At the SevenNet-0 (machine-learned potential) level, tetragonal Hf$_2$Mo$_2$CN$_3$ in P4/mmm, No. 123 shows an elastic stiffness c44 of 25.32 GPa, a Poisson's ratio from the Hill-averaged bulk and shear moduli of 0.391, a longitudinal sound velocity v$_l$ (polycrystalline) of 5.942 km/s, a v$_t$ (polycrystal) of 2.510 km/s and a Debye temperature (elastic) of 380.0 K. According to MACE-MPA-0+D3(BJ) (machine-learned potential), ZnAl2SnN4 in I-4 has an elastic stiffness c44 of 130.6 GPa, a Poisson's ratio from the Hill-averaged bulk and shear moduli of 0.294, a longitudinal sound velocity v$_l$ (polycrystalline) of 7.559 km/s, a v$_t$ (polycrystal) of 4.083 km/s and a Debye temperature (elastic) of 593.7 K. According to PBEsol, cubic Cu$_2$Si in Fm$\bar{3}$m, No. 225 has an elastic stiffness c44 of 47.41 GPa, a Poisson's ratio from the Hill-averaged bulk and shear moduli of 0.376, a longitudinal sound velocity v$_l$ (polycrystalline) of 5.357 km/s, a v$_t$ (polycrystal) of 2.391 km/s and a Debye temperature (elastic) of 336.8 K. According to SevenNet-l3i5 (machine-learned potential), rhombohedral Pb$_4$CdS$_4$Se in R3m, No. 160 has an elastic stiffness c44 of 25.96 GPa, a Poisson's ratio from the Hill-averaged bulk and shear moduli of 0.317, a longitudinal sound velocity v$_l$ (polycrystalline) of 3.199 km/s, a v$_t$ (polycrystal) of 1.657 km/s and a Debye temperature (elastic) of 185.6 K. According to SevenNet-0 (machine-learned potential), Pd9Al2Cd in P-3m1 has an elastic stiffness c44 of 29.76 GPa, a Poisson's ratio from the Hill-averaged bulk and shear moduli of 0.396, a longitudinal sound velocity v$_l$ (polycrystalline) of 4.500 km/s, a v$_t$ (polycrystal) of 1.871 km/s and a Debye temperature (elastic) of 252.5 K. According to SevenNet-l3i5 (machine-learned potential), rhombohedral MgLa$_2$ZrO$_6$ in R3, No. 146 has an elastic stiffness c44 of 59.33 GPa, a Poisson's ratio from the Hill-averaged bulk and shear moduli of 0.261, a longitudinal sound velocity v$_l$ (polycrystalline) of 5.623 km/s, a v$_t$ (polycrystal) of 3.199 km/s and a Debye temperature (elastic) of 442.2 K. According to PET-OMat-S (machine-learned potential), trigonal SrPbSO$_6$ in P312, No. 149 has an elastic stiffness c44 of 37.84 GPa, a Poisson's ratio from the Hill-averaged bulk and shear moduli of 0.292, a longitudinal sound velocity v$_l$ (polycrystalline) of 5.076 km/s, a v$_t$ (polycrystal) of 2.749 km/s and a Debye temperature (elastic) of 379.6 K. According to PET-OMAD-S (machine-learned potential), tetragonal HgCd$_2$S$_2$Se in I$\bar{4}$m2, No. 119 has an elastic stiffness c44 of 20.29 GPa, a Poisson's ratio from the Hill-averaged bulk and shear moduli of 0.386, a longitudinal sound velocity v$_l$ (polycrystalline) of 3.491 km/s, a v$_t$ (polycrystal) of 1.502 km/s and a Debye temperature (elastic) of 170.6 K. According to HSE06, tetragonal SrZrCo$_2$ in P4/mmm, No. 123 (remark: doubtful) has an elastic stiffness c44 of 32.47 GPa, a Poisson's ratio from the Hill-averaged bulk and shear moduli of 0.221, a longitudinal sound velocity v$_l$ (polycrystalline) of 4.260 km/s, a v$_t$ (polycrystal) of 2.550 km/s and a Debye temperature (elastic) of 303.1 K. According to PET-MAD-S 1.6 (machine-learned potential), trigonal In$_4$Al$_2$N$_5$P in P3m1, No. 156 has an elastic stiffness c44 of 45.36 GPa, a Poisson's ratio from the Hill-averaged bulk and shear moduli of 0.321, a theoretical Vickers hardness (H$_v$, empirical model) of 8.126 GPa, a longitudinal sound velocity v$_l$ (polycrystalline) of 6.064 km/s, a v$_t$ (polycrystal) of 3.112 km/s and a Debye temperature (elastic) of 418.1 K. At the SevenNet-l3i5 (machine-learned potential) level, Ba4SbTe2I in I4/mmm shows an elastic stiffness c44 of 3.98 GPa, a Poisson's ratio from the Hill-averaged bulk and shear moduli of 0.355, a longitudinal sound velocity v$_l$ (polycrystalline) of 2.676 km/s, a v$_t$ (polycrystal) of 1.269 km/s and a Debye temperature (elastic) of 119.6 K. At the MACE-MPA-0+D3(BJ) (machine-learned potential) level, rhombohedral In$_2$LuAlSe$_6$ in R3, No. 146 shows an elastic stiffness c44 of 21.18 GPa, a highest Γ-point phonon frequency of the simulation cell of 264.1 cm⁻¹, a Poisson's ratio from the Hill-averaged bulk and shear moduli of 0.350, a longitudinal sound velocity v$_l$ (polycrystalline) of 3.841 km/s, a v$_t$ (polycrystal) of 1.846 km/s and a Debye temperature (elastic) of 213.9 K. According to PET-OMAD-S (machine-learned potential), In5AsSb4 in R3m has an elastic stiffness c44 of 18.02 GPa, a Poisson's ratio from the Hill-averaged bulk and shear moduli of 0.294, a theoretical Vickers hardness (H$_v$, empirical model) of 3.108 GPa, a longitudinal sound velocity v$_l$ (polycrystalline) of 3.529 km/s, a v$_t$ (polycrystal) of 1.907 km/s and a Debye temperature (elastic) of 196.9 K. According to PBEsol+D3(BJ), cubic CsRbZnSe in F$\bar{4}$3m, No. 216 has an elastic stiffness c44 of 17.45 GPa, a Poisson's ratio from the Hill-averaged bulk and shear moduli of 0.293, a longitudinal sound velocity v$_l$ (polycrystalline) of 2.660 km/s, a v$_t$ (polycrystal) of 1.440 km/s and a Debye temperature (elastic) of 149.9 K. At the SG4 level, cubic CsRb$_2$As in Fm$\bar{3}$m, No. 225 shows an elastic stiffness c44 of 10.56 GPa, a Poisson's ratio from the Hill-averaged bulk and shear moduli of 0.280, a longitudinal sound velocity v$_l$ (polycrystalline) of 2.332 km/s, a v$_t$ (polycrystal) of 1.290 km/s and a Debye temperature (elastic) of 126.9 K. At the PET-OMAD-S (machine-learned potential) level, rhombohedral ZnCN$_2$ in R$\bar{3}$m, No. 166 shows an elastic stiffness c44 of 7.49 GPa, a highest Γ-point phonon frequency of the simulation cell of 2056 cm⁻¹ and a Poisson's ratio from the Hill-averaged bulk and shear moduli of 0.389. At the PET-MAD-S 1.6 (machine-learned potential) level, rhombohedral KTlSr$_2$Br$_6$ in R3, No. 146 shows an elastic stiffness c44 of 8.67 GPa, a Poisson's ratio from the Hill-averaged bulk and shear moduli of 0.357, a longitudinal sound velocity v$_l$ (polycrystalline) of 2.657 km/s, a v$_t$ (polycrystal) of 1.254 km/s and a Debye temperature (elastic) of 123.7 K. At the PET-OMAD-S (machine-learned potential) level, tetragonal Ba$_2$Sr$_2$Cd$_4$Si$_3$Ge in I4mm, No. 107 shows an elastic stiffness c44 of 22.16 GPa, a Poisson's ratio from the Hill-averaged bulk and shear moduli of 0.244, a longitudinal sound velocity v$_l$ (polycrystalline) of 3.678 km/s, a v$_t$ (polycrystal) of 2.140 km/s and a Debye temperature (elastic) of 237.7 K. At the HSE06 level, cubic Mn$_2$IrIn in F$\bar{4}$3m, No. 216 (remark: not the ground state) shows an elastic stiffness c44 of 101.7 GPa, a maximum spin magnetic moment on a single atom of 4.311 μB and a Poisson's ratio from the Hill-averaged bulk and shear moduli of 0.369. According to MACE-MPA-0 (machine-learned potential), trigonal La$_3$SbBi$_2$ in P$\bar{3}$m1, No. 164 has an elastic stiffness c44 of 40.52 GPa, a Poisson's ratio from the Hill-averaged bulk and shear moduli of 0.237, a longitudinal sound velocity v$_l$ (polycrystalline) of 3.505 km/s, a v$_t$ (polycrystal) of 2.056 km/s and a Debye temperature (elastic) of 204.5 K. At the PET-OMAD-S (machine-learned potential) level, rhombohedral Ti$_2$Pt$_2$GeSi in R3m, No. 160 shows an elastic stiffness c44 of 56.90 GPa, a Poisson's ratio from the Hill-averaged bulk and shear moduli of 0.327, a longitudinal sound velocity v$_l$ (polycrystalline) of 5.093 km/s, a v$_t$ (polycrystal) of 2.580 km/s and a Debye temperature (elastic) of 335.3 K. According to PBEsol, rhombohedral Al$_2$NP in R3m, No. 160 has an elastic stiffness c44 of 48.31 GPa, a Poisson's ratio from the Hill-averaged bulk and shear moduli of 0.296, a theoretical Vickers hardness (H$_v$, empirical model) of 8.013 GPa, a longitudinal sound velocity v$_l$ (polycrystalline) of 8.160 km/s, a v$_t$ (polycrystal) of 4.394 km/s and a Debye temperature (elastic) of 592.9 K. At the SevenNet-0 (machine-learned potential) level, tetragonal CuInSiTe$_4$ in I$\bar{4}$, No. 82 shows an elastic stiffness c44 of 11.95 GPa, a Poisson's ratio from the Hill-averaged bulk and shear moduli of 0.347, a longitudinal sound velocity v$_l$ (polycrystalline) of 2.632 km/s, a v$_t$ (polycrystal) of 1.275 km/s and a Debye temperature (elastic) of 134.7 K. According to MACE-MPA-0 (machine-learned potential), hexagonal Fe$_3$GaSb$_2$ in P6/mmm, No. 191 has an elastic stiffness c44 of 60.44 GPa, a highest Γ-point phonon frequency of the simulation cell of 233.8 cm⁻¹, a Poisson's ratio from the Hill-averaged bulk and shear moduli of 0.273, a longitudinal sound velocity v$_l$ (polycrystalline) of 4.839 km/s, a v$_t$ (polycrystal) of 2.705 km/s and a Debye temperature (elastic) of 349.4 K.